First-principles data

Crystal  System  Theory  Remark  ΔG(TS2) relative to separated reactants at 25 °C, C–O forms, Si–C breaks, O–O breaks and H transfers [kJ/mol]
solution-phase (water) oxidation of the Si-C bond of Si(OH)2F-CH3, a low-k organosilicate cluster model, by HO2⁻  3 more waters included explicitly, 1 mol dm⁻³ etchant, oxidation proceeds stepwise  ωB97M-V/SMD//B3LYP-D4  this method missed its lab check; probably too high, as this functional overestimates saddles with a long O-O bond  111.7